Simulation summary

Compound, Case, Functional, Remark, Result
decomposition of CH₃NH₂* into CH₂NH₂* and H* over Si/Ti-terminated TiSi₂(131) in the C54 phase (lattice constants ordered a < b < c), -, harmonic transition-state theory on RPBE//rev-vdW-DF2, -, "log10 of the forward rate coefficient in s⁻¹ at 200 °C 0.6; log10 of the forward rate coefficient in s⁻¹ at 300 °C 2.5; log10 of the forward rate coefficient in s⁻¹ at 400 °C 3.9; log10 of the reverse rate constant in s⁻¹ at 300 °C, per site at unit coverages 8.1; log10 of the fraction of gas-phase collisions with the surface that lead to reaction at 300 °C -5.2"
the reaction Rh(hfac)(CO)2* + O* → Rh(hfac)(CO)* + CO2* on Rh(211), hfac: hexafluoroacetylacetonate, harmonic transition-state theory on r2SCAN+rVV10//rev-vdW-DF2, "the same calculation in rev-vdW-DF2 missed its lab check on barriers; the saddle is only one stage's, and another may be higher; DFT didn't follow the whole path; the slab's lower magnetic state isn't used", "log10 k_fwd (s⁻¹ per site, unit coverages) at 200 °C -2.5; log10 k_fwd (s⁻¹ per site, unit coverages) at 300 °C 0.1; log10 k_fwd (s⁻¹ per site, unit coverages) at 400 °C 1.9; log10 of the reverse rate constant in s⁻¹ at 300 °C, per site at unit coverages 1.1"
bond scission of adsorbed MoOF₃ that gives MoOF₂* and F* on molybdenum (321), -, harmonic transition-state theory on optB88-vdW//rev-vdW-DF2, the same calculation in rev-vdW-DF2 missed its lab check on barriers, "log10 of the forward rate coefficient in s⁻¹ at 200 °C 12.4; log10 of the forward rate coefficient in s⁻¹ at 300 °C 12.5; log10 of the forward rate coefficient in s⁻¹ at 400 °C 12.6; log10 of the reverse rate constant in s⁻¹ at 300 °C, per site at unit coverages 5.6"
"NiSi(111) surface reaction SiClN(C(CH₃)(NCH(CH₃)₂))(CH(CH₃)₂) → SiN(C(CH₃)(NCH(CH₃)₂))(CH(CH₃)₂) + Cl (Ni/Si termination, all species adsorbed)", -, harmonic transition-state theory on r2SCAN+rVV10//rev-vdW-DF2, the same calculation in rev-vdW-DF2 missed its lab check on barriers; the surface itself rearranges, log10 of the forward rate coefficient in s⁻¹ at 200 °C 9.8; log10 of the forward rate coefficient in s⁻¹ at 300 °C 10.4; log10 of the forward rate coefficient in s⁻¹ at 400 °C 10.8
reaction of Al(N(CH₃)₂)2* with CuCl* to form Al(N(CH₃)₂)2Cl* and Cu* on aluminum-terminated θ-CuAl₂(001), -, harmonic transition-state theory on r2SCAN+rVV10//rev-vdW-DF2, "the same calculation in rev-vdW-DF2 missed its lab check on barriers; the barrier may be too low, as DFT didn't follow the whole path", "log10 k_fwd (s⁻¹ per site, unit coverages) at 200 °C 7.1; log10 k_fwd (s⁻¹ per site, unit coverages) at 300 °C 8.3; log10 k_fwd (s⁻¹ per site, unit coverages) at 400 °C 9.1"
bond scission of adsorbed CH₃C(C)OH that gives CH₂C(C)OH* and H* on iridium (211), -, harmonic transition-state theory on r2SCAN+rVV10//rev-vdW-DF2, the same calculation in rev-vdW-DF2 missed its lab check on barriers, "log10 of the forward rate coefficient in s⁻¹ at 200 °C 7.7; log10 of the forward rate coefficient in s⁻¹ at 300 °C 8.4; log10 of the forward rate coefficient in s⁻¹ at 400 °C 9.0; log10 of the reverse rate constant in s⁻¹ at 300 °C, per site at unit coverages 2.2"
the reaction COOH* → CO2* + H* on N-terminated ε-TaN(10-11), -, harmonic transition-state theory on RPBE//rev-vdW-DF2, -, "log10 of the forward rate coefficient in s⁻¹ at 200 °C 8.9; log10 of the forward rate coefficient in s⁻¹ at 300 °C 9.5; log10 of the forward rate coefficient in s⁻¹ at 400 °C 10.0; log10 of the reverse rate constant in s⁻¹ at 300 °C, per site at unit coverages 0.1"
CNCNC* fragmentation step giving CNC* + CN* on an Ni(111) slab, -, harmonic transition-state theory on RPBE//rev-vdW-DF2, -, "log10 of the forward rate coefficient in s⁻¹ at 200 °C 6.7; log10 of the forward rate coefficient in s⁻¹ at 300 °C 7.9; log10 of the forward rate coefficient in s⁻¹ at 400 °C 8.8; log10 of the reverse rate constant in s⁻¹ at 300 °C, per site at unit coverages 6.7"
elementary step SiHF* → SiH* + F* at the Co/Si-terminated (100) surface of CoSi, -, harmonic transition-state theory on optB88-vdW//rev-vdW-DF2, the same calculation in rev-vdW-DF2 missed its lab check on barriers, "log10 of the forward rate coefficient in s⁻¹ at 200 °C 7.2; log10 of the forward rate coefficient in s⁻¹ at 300 °C 8.2; log10 of the forward rate coefficient in s⁻¹ at 400 °C 8.9; log10 of the reverse rate constant in s⁻¹ at 300 °C, per site at unit coverages 9.8"
SiH(a) → H(a) + Si(a) on the NbSi₂(101̄2) surface terminated by Si, -, harmonic transition-state theory on optB88-vdW//rev-vdW-DF2, the same calculation in rev-vdW-DF2 missed its lab check on barriers, "log10 of the forward rate coefficient in s⁻¹ at 200 °C 5.7; log10 of the forward rate coefficient in s⁻¹ at 300 °C 7.1; log10 of the forward rate coefficient in s⁻¹ at 400 °C 8.1; log10 of the reverse rate constant in s⁻¹ at 300 °C, per site at unit coverages 6.7"
the reaction chd* → cyclo[CH2CHCHCHCHCH]* + H* on Si-terminated Mo3Si(110), "chd: 1,3-cyclohexadiene", harmonic transition-state theory on r2SCAN+rVV10//rev-vdW-DF2, the same calculation in rev-vdW-DF2 missed its lab check on barriers, "log10 of the forward rate coefficient in s⁻¹ at 200 °C 6.4; log10 of the forward rate coefficient in s⁻¹ at 300 °C 7.5; log10 of the forward rate coefficient in s⁻¹ at 400 °C 8.4; log10 of the reverse rate constant in s⁻¹ at 300 °C, per site at unit coverages 7.8; log10 of the fraction of gas-phase collisions with the surface that lead to reaction at 300 °C 0.0"
reaction SiCl2SiCl3* → SiCl3* + SiCl2* on Si-terminated tetragonal MoSi2(112) precovered with 3.2 CH per nm², slab cell with a surface area of 1.24 nm², harmonic transition-state theory on optB88-vdW//rev-vdW-DF2, "the same calculation in rev-vdW-DF2 missed its lab check on clean surfaces' barriers; the barrier may be too high, as the path starts above the reactants' lowest state; the surface itself rearranges", log10 of the forward rate coefficient in s⁻¹ at 200 °C 2.3; log10 of the forward rate coefficient in s⁻¹ at 300 °C 4.1; log10 of the forward rate coefficient in s⁻¹ at 400 °C 5.3